Simulation summary

- Mg4RhCu [I422]: rMS-RPBEl (remark: doubtful: it includes the strain energy of another functional's geometry) ΔHf -0.27 eV/atom